DFT results

LiSn2C4 in Amm2 was studied in r2SCAN+rVV10, where its density of states N(E) averaged over approximately E<sub>F</sub> ± 0.2 eV equals 0.242 states/eV per atom. Within PBEsol, Cd6ZnSTe6 in Cm is found to have a shortest bond length from Cd to its first coordination sphere of 2.534 Å and a longest Cd bond length in the first coordination shell of 2.822 Å. Within PBE, rhombohedral Ga<sub>3</sub>AlO<sub>6</sub> in R3 (+2% biaxial strain in the (0001) plane) is found to have a volume of 10 Å³ per atom. Within PBEsol, MgCdS2 in R3m is found to have a volume of 24 Å³ per atom. Within PBEsol+U, monoclinic ScNbO<sub>4</sub> in P2<sub>1</sub> (remark: doubtful) is found to have a conduction-band effective mass of 2.37 mₑ. monoclinic Co<sub>3</sub>Ir<sub>2</sub>Si<sub>10</sub> in C2/m was studied in MACE-MPA-0 (machine-learned potential) (remark: without LO-TO splitting), where its maximum zone-center phonon frequency (no LO-TO splitting) equals 373 cm^-1. In6GaP5As2 in I4mm (+0.8% biaxial strain in the (001) plane) was studied in PET-OMat-S (machine-learned potential), where its volume equals 22 Å³ per atom. Within PBE, trigonal PbHgTe<sub>2</sub> in P3m1 is found to have a density of 6.523 g cm⁻³, a mean nearest-neighbour (NN) spacing of 2.946 Å, a unit-cell parameter a of 4.686 Å, a unit cell dimension c of 8.873 Å and an average distance from the Hg site to its 4 nearest neighbors of 2.884 Å. Within GW (G0W0 from PBE), rhombohedral NaYF<sub>4</sub> in R-3m (on the lattice of NaInF4) is found to have a theoretical energy gap of 10.8 eV. Within GLLB-SC, hexagonal WO3 in P6/mmm is found to have a directionally averaged hole effective mass (harmonic mean) of 1.914 mₑ. Within rVV10, orthorhombic In<sub>2</sub>B<sub>2</sub>N<sub>3</sub>As in Pmm2 is found to have a density of 4.409 g cm⁻³, a mean nearest-neighbour (NN) spacing of 1.852 Å, a unit-cell parameter a of 3.453 Å, a unit cell dimension c of 5.763 Å and an average distance from the In site to its 3 nearest neighbors of 1.958 Å. Within PBE, rhombohedral Sc<sub>2</sub>InGaO<sub>6</sub> in R3 (-0.75% biaxial strain in the (10-10) plane) is found to have a conduction-band effective mass of 0.43 mₑ. Within PBE, cassiterite (SnO<sub>2</sub>) (+1.5% biaxial strain in the (001) plane, other dimensions held) is found to have a directionally averaged hole effective mass (harmonic mean) of 1.503 mₑ and a ⟨σ<sub>∥</sub>⟩ (tension positive) of 4.745 GPa. cubic NbP in Fm-3m was studied in PBEsol, where its density of states N(E) averaged over approximately E<sub>F</sub> ± 0.2 eV equals 0.708 states/eV per atom and its ⟨v<sub>F</sub>⟩ equals 6.988 10⁵ m/s. Y2ScAlO6 in P-6m2 (at 6 GPa) was studied in PBEsol, where its lowest optical-branch frequency at the BZ center (negative for an imaginary mode) equals 103.3 cm^-1, its mean high-frequency relative permittivity equals 4.087, its isotropically averaged refractive index n(λ → ∞) equals 2.022 and its birefringence (n<sub>e</sub> − n<sub>o</sub>) equals -0.021. trigonal MgZnTe<sub>2</sub> in P3m1 was studied in PET-OMat-S (machine-learned potential), where its volume equals 32 Å³ per atom. trigonal NbMo<sub>2</sub> in P-3m1 was studied in PET-OMAD-S (machine-learned potential), where its arithmetic mean of the Voigt and Reuss shear moduli equals 75.15 GPa, its VRH Young's modulus equals 202.7 GPa, its elastic stiffness c11 equals 321.1 GPa, its elastic stiffness c12 equals 166.0 GPa, its elastic stiffness c13 equals 187.7 GPa and its elastic stiffness c33 equals 289.1 GPa. Within PBE, orthorhombic RuCoPtSi<sub>6</sub> in Imm2 (+1.5% biaxial strain in the (100) plane, other dimensions held) is found to have a density of states N(E) averaged over approximately E<sub>F</sub> ± 0.2 eV of 0.261 states/eV per atom, a strain energy of 7.334 meV atom⁻¹ and a ⟨σ<sub>∥</sub>⟩ (tension positive) of 5.218 GPa. Within GW (G0W0 from LDA), tetragonal TlScF<sub>4</sub> in P4/mmm (+3% uniaxial strain along [001]) is found to have a theoretical energy gap of 7.3 eV. Within PBEsol, rhombohedral Ge<sub>2</sub>Si<sub>3</sub>C<sub>3</sub>Sn<sub>2</sub> in R3m (-1% biaxial strain in the (0001) plane) is found to have a strain energy of 2.419 meV atom⁻¹ and a ⟨σ<sub>∥</sub>⟩ (tension positive) of -2.306 GPa. orthorhombic Cu<sub>3</sub>NiO<sub>4</sub> in Pmn2<sub>1</sub> was studied in r2SCAN, where its largest on-site spin moment equals 1.680 Bohr magnetons. tetragonal HfZrCN in P4/mmm was studied in PBEsol, where its Debye characteristic temperature from elastic data equals 627.8 K. monoclinic NaFeTi<sub>2</sub>F<sub>11</sub> in C2/m was studied in PBE+U, where its volume equals 13 Å³ per atom. A 2D sheet of SnGeSe<sub>2</sub> was studied in LDA, where its directionally averaged hole effective mass (harmonic mean) equals 0.178 mₑ. orthorhombic W<sub>3</sub>Ni<sub>2</sub>Al<sub>4</sub> in C222 was studied in EAM (force field), where its lowest optical-branch frequency at the BZ center (negative for an imaginary mode) equals 37.55 cm^-1. orthorhombic HfGeTi<sub>2</sub>O<sub>8</sub> in Pmm2 was studied in r2SCAN, where its theoretical direct gap E<sub>g</sub>,dir equals 2.829 eV. Within PBEsol, trigonal CsNaI<sub>2</sub> in P-3m1 is found to have a volume of 44 Å³ per atom. MgHfSi2O7 in C2 (-2.4% biaxial strain in the (010) plane) was studied in PBE (remark: doubtful), where its directionally averaged hole effective mass (harmonic mean) equals 2.721 mₑ. Within r2SCAN, orthorhombic LiBiI<sub>4</sub> in Imma (-1% biaxial strain in the (001) plane) is found to have a volume of 39 Å³ per atom. Within PBE+D3(BJ), SnZrSSe3 in P3m1 (on the lattice of SnGeSSe3) is found to have a mean nearest-neighbour (NN) spacing of 2.638 Å and an average distance from the Zr site to its 6 nearest neighbors of 2.618 Å. Within PBE0, orthorhombic MgF<sub>2</sub> in Imma (started as C2/m) is found to have a theoretical direct gap E<sub>g</sub>,dir of 9.336 eV. In experiments on MgF2 (P42/mnm), the optical gap is 11.8 eV (single crystal). In3AlGa2N6 in P31m was studied in revPBE+D3(BJ), where its directionally averaged hole effective mass (harmonic mean) equals 0.290 mₑ.